Simulation summary

According to HSE06-D3(BJ)//r²SCAN+rVV10, the reaction O-[C4H12NSi]* + Mo(NtBu)2(NMe2)2 → O-Mo(NtBu)2(NMe2)* + [C4H12NSi]NMe2 (Mo(NtBu)2(NMe2)2 = bis(tert-butylimido)bis(dimethylamido)molybdenum) at a full inhibitor layer of bis(dimethylamino)dimethylsilane (bound by SiMe2(NMe2)2 + H* → SiC4H12N* + C2H7N; 2.1 per nm²) on amorphous SiO2 with 4.1 OH per nm² (1.45 nm² cell) (remark: not checked against measurements; from a constrained structure, not a true saddle; one patch of a glass that a learned potential made; the slab has a lower form) has an apparent activation energy relative to the separated reactants of 1.39 eV and a ΔE‡ (from the adsorbed state) of 2.26 eV.
According to r²SCAN+rVV10, the reaction Hf(NMe2)4 → C8H23HfN4* + H* (by C-H scission; Hf(NMe2)4 = tetrakis(dimethylamido)hafnium) at a full inhibitor layer of hexafluoroacetylacetone (enol) (bound by Hhfac → C5HO2F6* + ½ H2; 2.0 per nm²) on clean tungsten (110) surface (1.48 nm² cell) (remark: not checked against measurements; the inhibitors move aside, over an unknown barrier) has an apparent activation energy relative to the separated reactants of -0.58 eV, a ΔE‡ (from the adsorbed state) of 0.50 eV and a ΔE‡ shift of the TS level by the inhibitor (inhibited − uninhibited, best site on each) of 3.04 eV.
According to HSE06-D3(BJ)//r²SCAN+rVV10, the reaction [CHO2]* + MoO2Cl2 → Cl* + [CHO2]MoO2Cl at a full inhibitor layer of HCOOH (bound by HCOOH + NH2* → CHO2* + NH3; 4.3 per nm²) on amorphous Si₃N₄ with surface densities of 4.3 NH₂ and 4.3 NH per nm² (1.16 nm² cell) (remark: not checked against measurements; from a constrained structure, not a true saddle; its edge-sharing tetrahedra may be unusually reactive; one patch of a glass that a learned potential made; the slab has a lower form) has an apparent activation energy relative to the separated reactants of -0.51 eV and a ΔE‡ (from the adsorbed state) of 0.58 eV.
At the r²SCAN+rVV10 level, the reaction MoCl5 → MoCl5* (between the inhibitors) at a full inhibitor layer of benzotriazole (bound by benzotriazole → C6H4N3* + ½ H2; 5.0 per nm²), less one molecule per cell, on bare TiN(100) surface (1.78 nm² cell) (remark: not checked against measurements; the top may be a constrained point on the way into the layer) shows an apparent activation energy relative to the separated reactants of 0.14 eV.
At the optB88-vdW//r²SCAN+rVV10 level, the reaction O-H* + Mo(PhEt)2 → O-Mo(PhEt)(PhEt·H)* (Mo(PhEt)2 = bis(ethylbenzene)molybdenum) at a full inhibitor layer of acetylacetone (enol) (bound by Hacac + OH* → C5H7O2* + H2O; 3.6 per nm²) on a-Al₂O₃ with an OH site density of 7.2 sites/nm² (1.11 nm² cell) (remark: not checked against measurements; a higher saddle may lie on the way; one patch of a glass that a learned potential made; the slab has a lower form) shows an apparent activation energy relative to the separated reactants of 3.60 eV and a ΔE‡ shift of the TS level by the inhibitor (inhibited − uninhibited, best site on each) of 3.57 eV.
At the optB88-vdW//r²SCAN+rVV10 level, the reaction Ru(EtCp)(NC4H4) → Ru(EtCp)* + NC4H4* (Ru(EtCp)(NC4H4) = (ethylcyclopentadienyl)(pyrrolyl)ruthenium) at a full inhibitor layer of butanethiol (bound by BuSH → C4H9S* + ½ H2; 5.7 per nm²), less one molecule per cell, on clean ruthenium (0001) surface (1.57 nm² cell) (remark: not checked against measurements; an unconfirmed saddle; the inhibitors move aside, over an unknown barrier; the top may be a constrained point on the way into the layer) shows an apparent activation energy relative to the separated reactants of 1.80 eV, a ΔE‡ (from the adsorbed state) of 2.68 eV and a ΔE‡ shift of the TS level by the inhibitor (inhibited − uninhibited, best site on each) of 4.95 eV.
According to rev-vdW-DF2//r²SCAN+rVV10, the reaction MoOCl4 → MoOCl3* + Cl* at a full inhibitor layer of aniline (bound by aniline → C6H6N* + ½ H2; 2.6 per nm²) on clean molybdenum (110) surface (1.54 nm² cell) (remark: not checked against measurements; the inhibitors move aside, over an unknown barrier; the top may be a constrained point on the way into the layer) has an apparent activation energy relative to the separated reactants of -0.06 eV.
According to optB88-vdW//r²SCAN+rVV10, the reaction O-H* + Mo(C6H6)2 → O-Mo(C6H6)(C6H6·H)* on a-HfO₂ with an OH site density of 6.7 sites/nm² (1.19 nm² cell) (remark: r2SCAN+rVV10 missed its lab check on barriers; a lower path may exist; a structure isn't fully relaxed; one patch of a glass that a learned potential made) has an apparent activation energy relative to the separated reactants of 0.37 eV.
At the rev-vdW-DF2//r²SCAN+rVV10 level, the reaction [C2H3O2]* + HfCp(NMe2)3 → NMe2* + [C2H3O2]Hf(C5H5)(NMe2)2* (HfCp(NMe2)3 = (cyclopentadienyl)tris(dimethylamido)hafnium) at a full inhibitor layer of acetic acid (bound by AcOH → C2H3O2* + ½ H2; 6.7 per nm²), less one molecule per cell, on clean copper (111) surface (1.48 nm² cell) (remark: not checked against measurements; an unconfirmed saddle) shows an apparent activation energy relative to the separated reactants of 1.30 eV and a ΔE‡ (from the adsorbed state) of 1.79 eV.
According to HSE06-D3(BJ)//r²SCAN+rVV10, the reaction O-[C3H9Si]* + HfCl4 → O-HfCl3* + [C3H9Si]Cl at a full inhibitor layer of (dimethylamino)trimethylsilane (bound by SiMe3(NMe2) + H* → SiC3H9* + C2H7N; 3.9 per nm²), less one molecule per cell, on a-Ta₂O₅ with an OH site density of 4.7 sites/nm² (1.27 nm² cell) (remark: not checked against measurements; one patch of a glass that a learned potential made; the slab has a lower form) has an apparent activation energy relative to the separated reactants of 1.10 eV, a ΔE‡ (from the adsorbed state) of 2.12 eV, a reaction energy with the products still adsorbed, referenced to the separated reactants of 0.17 eV and an overall reaction energy, separated reactants to separated products of -0.13 eV.
At the optB88-vdW//r²SCAN+rVV10 level, the reaction O-H* + MoO2Cl2 → O-MoO2Cl* + HCl on (0001) surface of wurtzite CoO bearing 5.7 bridging OH groups per square nanometre, representing cobalt native oxide (1.40 nm² cell) (remark: r2SCAN+rVV10 missed its lab check on barriers; a lower path may exist; a structure isn't fully relaxed; other bonds change too; this method nearly closes the oxide's gap) shows an apparent activation energy relative to the separated reactants of -1.43 eV.
At the ωB97M-V//r²SCAN+rVV10 level, the reaction Cl* + Si2H6 → SiH3* + SiH3Cl on Si(100)-(2×1):Cl with one Cl per dimer atom (1.18 nm² cell) (remark: r2SCAN+rVV10 missed its lab check on barriers; a higher saddle may lie on the way; the saddle covers only part of the step) shows an apparent activation energy relative to the separated reactants of 2.10 eV.
At the rev-vdW-DF2 on r²SCAN+rVV10 geometries level, the reaction Si-O + HF → Si-F + H-O of one molecule with one Si-O bond in amorphous Si₄O₅N₂ network (lowest found in a search over such bonds) (remark: barely checked against measurements; a learned potential made the glass; probably about 0.2 eV too low, to judge by coupled cluster on molecules) shows an E(TS) − E(free molecule) − E(empty glass) of 0.13 eV.